{"formula": "orthorhombic SiGe", "sg": "Pmmn, orthorhombic", "case": "neutral Si-on-Ge antisite (Si_Ge), 32-atom supercell, Ge-rich conditions", "xc": "DFT (r2SCAN)", "defect formation energy [eV]": -0.06}
{"formula": "Y8GeP3Te4", "sg": "R-3m", "case": "neutral Te interstitial, 32-atom cell, from the pure elements", "xc": "hybrid DFT (HSE06)", "remark": "doubtful: it includes the strain energy of another functional's geometry", "defect formation energy [eV]": 2.82}
{"formula": "orthorhombic Cd4ZnS4Te", "sg": "Imm2, orthorhombic", "case": "neutral Cd self-interstitial (Cd_i), vs. pure elements, 30 atoms/cell", "xc": "hybrid DFT (HSE06)", "remark": "doubtful: it includes the strain energy of another functional's geometry", "defect formation energy [eV]": 2.91}
{"formula": "triclinic HfZr3S6Se2", "sg": "P1, triclinic", "case": "neutral missing S atom (v_S) (site 3 of 6), vs. pure elements, 24 atoms/cell", "xc": "r2SCAN+D3(BJ)", "defect formation energy [eV]": 4.38}